Simulation summary

| Crystal | Space group | Case | Method | Result |
|---|---|---|---|---|
| In2Ga2AlP5 | I-4m2 | - | SCAN+rVV10 | direction-averaged hole mass mh (harmonic mean) 0.238 m_e |
| VRhSb | F-43m | at 2.5 GPa | hybrid DFT (HSE06) | atomic volume 18.4 Å^3/atom |
| AlPbO3 | P-31m | - | PET-MAD-S 1.6 (machine-learned potential) | lowest optical phonon frequency at Γ (imaginary shown as negative) 67.53 cm-1; mean κ_lat (T = 300 K) 7.656 W/m-K; lattice thermal conductivity perpendicular to the c axis at 300 K 9.185 W/m-K; c-axis lattice thermal conductivity at 300 K 4.597 W/m-K; mean phonon thermal conductivity κph at 300 K, excluding phonon-isotope scattering 7.665 W/m-K |
| ZrSi₂C₃ | Imm2 | uniaxial strain ∥ [010]: -3% | hybrid DFT (HSE06) | calculated band-gap energy 1.26 eV |